- oxygen vacancy near the interface of germanium (001) with Al2O3, 0.4 Å inside the amorphous Al2O3 layer from interface 1, the top (001) Ge face: TASK (remark: one site in one model; one charge is only metastable; includes a wider rearrangement of the stack; the carrier is trapped on other atoms nearby; its rebonding leaves an atom further out short of a bond; the same calculation in HSE06 missed its lab check) Et − Ev (0/-1), Ge 1.28 eV, Et − Ev (0/-2), Ge 0.88 eV
- interstitial hydrogen near the interface between GeO2 and Ge(110), within amorphous GeO2, 1.3 Å off interface 2, attached to 1 O in charge state q = +1, to 1 O in charge state q = -1: r²SCAN (remark: one site in one model; one charge is only metastable; its rebonding leaves an atom further out short of a bond; the H stays a proton, with its electrons on the stack's own atoms; its depth differs with its charge; the same calculation in HSE06 missed its lab check) Et − Ev (0/-1), Ge 0.30 eV
- interstitial H near the interface of HfO2 on Ge(001), 5.3 Å into the Ge from interface 2, the lower (001) face of Ge against HfO2, bonded to 2 Ge at charge +1, bonded to 1 Ge at charge -1: HSE (remark: one site in one model; a metastable level; its depth differs with its charge; this method missed its lab check) Et − Ev (+1/0), Ge 0.64 eV, trap depth below the Ge conduction band, +1/0 transition 0.03 eV, Fermi level above the amorphous HfO2 VBM at which charge states +1 and 0 have equal formation energy 2.49 eV, conduction band minimum of amorphous HfO2 minus the (+1/0) charge transition level 3.06 eV